1. film of monoclinic HfZrO4(102) [ferroelectric hafnia (210)] on rocksaline MgMoN2(0001): r2SCAN+rVV10 work of separation 3.15 J/m², shortest distance across 1.92 Å, interface dipole 0.31 eV
2. film of WC-type MoP(10-10) on α-V3S(110): r2SCAN+rVV10 work of separation 3.72 J/m², shortest distance across 2.36 Å, contact potential 1.84 eV
3. film of zircon-type GdVO4(100) on tetragonal YPO4(100): r2SCAN+rVV10 work of separation 1.70 J/m², shortest distance across 2.27 Å, interface dipole 0.00 eV
4. P-6m2 WN(10-12) on P-3m1 CaMg2Sb2(0001): r2SCAN+rVV10 (remark: this method failed a lab check: work of separation) work of separation 2.06 J/m²